{"compound": "NiSi(010) (clean surface, Pnma indexing, b = shortest axis)", "system": "surface Si atom (bonded to 4 Ni and Si, and to N of the adsorbate; level with the adsorbate-free surface's top heavy atom) beside intact adsorbed Co(CO)3(NO), coverage 0.89 per nm²", "method": "r2SCAN ΔSCF on r2SCAN+rVV10 geometries", "remark": "its lab check passed, but had no case like this; the thin slab distorts; the surface is metastable, as it has a lower form; partly dissociated, with a bond stretched by over 18%; a bond of the surface opens", "binding energy E_b of the silicon 2p3/2 level with respect to the Fermi energy after calibration to one experimental line [eV]": 99.53, "Si 2p3/2 binding energy shift relative to the substrate peak [eV]": -0.04, "initial-state term of ΔE_B(Si 2p3/2) relative to the substrate line [eV]": -0.14, "final-state (screening) contribution to the Si 2p3/2 binding energy shift from the substrate line [eV]": 0.10}
{"compound": "amorphous SiO2 with 4.1 OH per nm²", "system": "Si atom (in C6H15O3Si; bonded to 3 O, and to O of the surface) of the adsorbed product of the step O-H* + Si(OEt)4 → O-Si(OEt)3* + EtOH, coverage 0.69 per nm²", "method": "PBEsol ΔSCF on r2SCAN+rVV10 geometries", "remark": "its lab check passed, but had no case like this; one small patch, and a learned potential made the glass; the surface is metastable, as it has a lower form; the product may have lower forms", "Si 2p3/2 XPS peak position on a binding-energy scale zeroed at the adsorbate-free surface's vacuum level and calibrated with one measured line [eV]": 107.86, "Si 2p3/2 binding energy shift relative to the substrate peak [eV]": -0.73}
{"compound": "bare CoSi2(111), ending in a Si-Co-Si trilayer", "system": "surface Si atom (bonded to 3 Co and 3 Si, and to O of the adsorbate; 0.1 Å below the adsorbate-free surface's top heavy atom) beside reacted acetic acid (split into C2H3O (on Co and Si) and OH (on Si)), coverage 0.91 per nm²", "method": "RPBE ΔSCF on r2SCAN+rVV10 geometries", "remark": "its lab check passed, but had no case like this; other products may be lower", "binding energy E_b of the silicon 2p3/2 level with respect to the Fermi energy after calibration to one experimental line [eV]": 99.79, "Si 2p3/2 binding energy shift relative to the substrate peak [eV]": 0.29}
{"compound": "adsorbate-free Co (0001) facet", "system": "Si atom (bonded to N and 3 C) of intact adsorbed SiMe3(NMe2), coverage 1.19 per nm²", "method": "RPBE ΔSCF on r2SCAN+rVV10 geometries", "remark": "its lab check passed, but had no case like this; the hole is probably overscreened in this small cell", "binding energy E_b of the silicon 2p3/2 level with respect to the Fermi energy after calibration to one experimental line [eV]": 101.06}